DFT results

With MACE-MPA-0 (machine-learned potential), we obtain for Si11C (space group Pm) (-0.5% biaxial strain in the (001) plane) an E_strained − E_unstrained of 0.491 meV atom⁻¹ and an average in-plane stress (σxx + σyy)/2 (tensile > 0) of -0.859 GPa.
With LDA, we obtain for Ag₃Bi (space group Pmm2) (remark: doubtful: it includes the strain energy of another functional's geometry) an E_f of 0.2 eV per atom.